Q: What does ωB97M-V/SMD//B3LYP-D4 with 12 explicit outer waters give for the stepwise complex formation [GeF₅(H₂O)]⁻ + F⁻ ⇌ [GeF₆]²⁻ + H₂O in water (remark: this method missed its lab check; the method's mean absolute error on like measurements is 1.8 log units)?
A: The log₁₀ K_bind (25 °C) is 3.3 and the standard reaction free energy ΔG° at 25 °C is -18.7 kJ/mol.

Task: estimate the ωB97M-V/SMD//B3LYP-D4 with 12 explicit outer waters result for the reaction [CoF(H₂O)₅]²⁺(aq) + F⁻(aq) ⇌ [CoF₂(H₂O)₄]⁺(aq) + H₂O (remark: this method missed its lab check; the method's mean absolute error on like measurements is 1.8 log units).
Answer: log₁₀ K_bind (25 °C) -0.3 and standard reaction free energy ΔG° at 25 °C 1.5 kJ/mol

Q: What does ωB97M-V/SMD//B3LYP-D4 with no outer waters give for the aqueous equilibrium [Co(H2O)6]³⁺ + C6H5O7³⁻ ⇌ [Co(C6H5O7)(H2O)3] + 3 H2O (ligand, in any protonation state: citrate) (remark: this method missed its lab check; the method's mean absolute error on like measurements is 8.1 log units)?
A: The log₁₀ K_bind (25 °C) is 45.7 and the standard reaction free energy ΔG° at 25 °C is -260.6 kJ/mol.

Q: What does LC-ωPBE-D3(BJ)/SMD//B3LYP-D4 with no outer waters give for the aqueous equilibrium [Cu(SO4)(H2O)3]⁻ + SO4²⁻ ⇌ [Cu(SO4)2]³⁻ + 3 H2O (ligand, in any protonation state: sulfate) (remark: the same calculation in ωB97M-V/SMD missed its lab check; the method's mean absolute error on like measurements is 8.8 log units)?
A: The log₁₀ K_bind (25 °C) is 6.2.

Task: estimate the r2SCAN-D4/SMD//B3LYP-D4 with no outer waters result for the aqueous equilibrium [Ba(H2O)9]²⁺ + C2H4NO2⁻ ⇌ [Ba(C2H4NO2)(H2O)8]⁺ + H2O (ligand, in any protonation state: glycinate) (remark: the same calculation in ωB97M-V/SMD missed its lab check; the method's mean absolute error on like measurements is 8.8 log units).
Answer: log₁₀ K_bind (25 °C) 3.6

Q: What does ωB97M-V/C-PCM//B3LYP-D4 with no outer waters give for the reaction of [Ni(H₂O)₆]²⁺ with C₅H₇O₂⁻ in water to give [Ni(C₅H₇O₂)(H₂O)₄]⁺ and 2 H₂O (ligand, in any protonation state: acetylacetonate) (remark: the same calculation in ωB97M-V/SMD missed its lab check)?
A: The log₁₀ K_bind (25 °C) is 21.5.

Task: estimate the r2SCAN-D4/SMD//B3LYP-D4 with 12 explicit outer waters result for the aqueous equilibrium [Al(H2O)6]³⁺ + C6H8N3O2⁻ ⇌ [Al(C6H8N3O2)(H2O)3]²⁺ + 3 H2O (ligand, in any protonation state: L-histidinate) (remark: the same calculation in ωB97M-V/SMD missed its lab check; the method's mean absolute error on like measurements is 1.9 log units).
Answer: log₁₀ K_bind (25 °C) 7.6

Q: What does ωB97M-V/SMD//B3LYP-D4 with 12 explicit outer waters give for the reaction of [Cu(H₂O)₆]²⁺ with CN⁻ in water to give [Cu(CN)(H₂O)₄]⁺ and 2 H₂O (ligand, in any protonation state: cyanide) (remark: this method missed its lab check; the method's mean absolute error on like measurements is 1.8 log units)?
A: The log₁₀ K_bind (25 °C) is 11.0 and the standard reaction free energy ΔG° at 25 °C is -62.7 kJ/mol.

Q: What does LC-ωPBE-D3(BJ)/SMD//B3LYP-D4 with no outer waters give for the aqueous equilibrium [Cu(C2H3N3)(H2O)5]²⁺ + C2H3N3 ⇌ [Cu(C2H3N3)2(H2O)3]²⁺ + 2 H2O (ligand, in any protonation state: 1,2,4-triazole) (remark: the same calculation in ωB97M-V/SMD missed its lab check; the method's mean absolute error on like measurements is 8.8 log units)?
A: The log₁₀ K_bind (25 °C) is 4.7.

Task: estimate the DLPNO-CCSD(T)/CBS//B3LYP-D4 plus ωB97M-V/SMD solvation with no outer waters result for the aqueous equilibrium [Al(H2O)6]³⁺ + C6H4NO2⁻ ⇌ [Al(C6H4NO2)(H2O)4]²⁺ + 2 H2O (ligand, in any protonation state: picolinate) (remark: the same calculation in ωB97M-V/SMD missed its lab check; the method's mean absolute error on like measurements is 9.5 log units).
Answer: log₁₀ K_bind (25 °C) 17.5

Q: What does PBE0-D3(BJ)/SMD//B3LYP-D4 with 12 explicit outer waters give for the reaction of [TiCl₃(H₂O)₃]⁺ with Cl⁻ in water to give dissolved [TiCl₄(H₂O)₂] and H₂O (remark: the same calculation in ωB97M-V/SMD missed its lab check; the method's mean absolute error on like measurements is 2.2 log units)?
A: The log₁₀ K_bind (25 °C) is -1.1.

Q: What does PBE0-D3(BJ)/SMD//B3LYP-D4 with 12 explicit outer waters give for the complexation equilibrium [Ni(H₂O)₆]²⁺ + CH₂N₅⁻ ⇌ [Ni(CH₂N₅)(H₂O)₅]⁺ + H₂O in water (ligand, in any protonation state: 5-aminotetrazolate) (remark: the same calculation in ωB97M-V/SMD missed its lab check; the method's mean absolute error on like measurements is 2.2 log units)?
A: The log₁₀ K_bind (25 °C) is 4.6.

Q: What does ωB97M-V/SMD//B3LYP-D4 with no outer waters give for the aqueous equilibrium [Cu(H2O)6]²⁺ + C3H6NO3⁻ ⇌ [Cu(C3H6NO3)(H2O)4]⁺ + 2 H2O (ligand, in any protonation state: L-serinate) (remark: this method missed its lab check; the method's mean absolute error on like measurements is 8.1 log units)?
A: The log₁₀ K_bind (25 °C) is 18.0 and the standard reaction free energy ΔG° at 25 °C is -103.0 kJ/mol.

Q: What does r2SCAN-D4/SMD//B3LYP-D4 with no outer waters give for the aqueous equilibrium [Ga(H2O)6]³⁺ + C2H4NO2⁻ ⇌ [Ga(C2H4NO2)(H2O)4]²⁺ + 2 H2O (ligand, in any protonation state: glycinate) (remark: the same calculation in ωB97M-V/SMD missed its lab check; the method's mean absolute error on like measurements is 8.8 log units)?
A: The log₁₀ K_bind (25 °C) is 21.9.

Q: What does r2SCAN-D4/SMD//B3LYP-D4 with no outer waters give for the reaction of [Cd(H₂O)₇]²⁺ with CH₂N₅⁻ in water to give [Cd(CH₂N₅)(H₂O)₅]⁺ and 2 H₂O (ligand, in any protonation state: 5-aminotetrazolate) (remark: the same calculation in ωB97M-V/SMD missed its lab check; the method's mean absolute error on like measurements is 8.8 log units)?
A: The log₁₀ K_bind (25 °C) is 5.1.

Task: estimate the LC-ωPBE-D3(BJ)/SMD//B3LYP-D4 with no outer waters result for the aqueous equilibrium [FeF3(H2O)2]⁻ + F⁻ ⇌ [FeF4]²⁻ + 2 H2O (remark: the same calculation in ωB97M-V/SMD missed its lab check; the method's mean absolute error on like measurements is 8.8 log units).
Answer: log₁₀ K_bind (25 °C) 9.3